First-principles data

Ba2TiSnO6 (space group Fm-3m), (001) plane strained biaxially by -2.4% by DFT-PBEsol (remark: without LO-TO splitting) → maximum zone-center phonon frequency (no LO-TO splitting) 805 cm⁻¹
Sr2ScTaO6 (space group C2/c), +1.5% biaxial strain parallel to (001), zero out-of-plane strain by DFT-PBEsol (remark: without LO-TO splitting) → maximum zone-center phonon frequency (no LO-TO splitting) 798 cm⁻¹
rock-salt vanadium carbide, (001) plane strained biaxially by -2% by PET-OMat-S (machine-learned potential) (remark: without LO-TO splitting) → maximum zone-center phonon frequency (no LO-TO splitting) 640 cm⁻¹
cubic cesium lead fluoride, (001) plane strained biaxially by +0.75% by MACE-MPA-0 (machine-learned potential) (remark: without LO-TO splitting) → maximum zone-center phonon frequency (no LO-TO splitting) 139 cm⁻¹